the Lu$_3$Fe$_7$Co$_2$ (11$\bar{2}$6) surface in R$\bar{3}$m was studied in r²SCAN, where its γ$_{surf}$ equals 1.94 J/m².
the Mg$_8$Al (100) surface in I4/mmm was studied in r2SCAN+rVV10, where its γ$_{surf}$ equals 0.87 J/m².
the Sr$_4$TiN$_4$ (10$\bar{1}$) surface in P$\bar{1}$ was studied in r²SCAN, where its γ$_{surf}$ equals 0.79 J/m².
Within r2SCAN+rVV10, the HgGaSbTe (01$\bar{1}$5) surface in R3m is found to have a γ$_{surf}$ of 0.50 J/m².
Within r²SCAN, the ThCo$_2$Ni$_3$ (041) surface in Cmmm is found to have a γ$_{surf}$ of 2.10 J/m².
the Hf$_5$Ga$_3$ (0001) surface in P6$_3$/mcm was studied in r²SCAN, where its γ$_{surf}$ equals 1.94 J/m².
Within r2SCAN+rVV10, the Ag$_2$BiCuSe$_4$ (112) surface in I$\bar{4}$2m is found to have a γ$_{surf}$ of 0.40 J/m².
Within r2SCAN+U, the NbWO$_5$ (1$\bar{1}$1) surface in P$\bar{1}$ is found to have a γ$_{surf}$ of 1.17 J/m².
Within r²SCAN, the (102) surface of Ca2Pd3AuSi4 in P-4m2 is found to have a γ$_{surf}$ of 1.11 J/m².
Within r²SCAN, the NaSrYWO$_6$ (11$\bar{1}$) surface in P2$_1$ is found to have a γ$_{surf}$ of 1.16 J/m².
Within r2SCAN+rVV10, the CaLa$_2$SnN (110) surface in P4/mmm is found to have a γ$_{surf}$ of 1.04 J/m².
the Hf$_3$V$_3$N (100) surface in Fd$\bar{3}$m was studied in r2SCAN+rVV10, where its γ$_{surf}$ equals 2.58 J/m².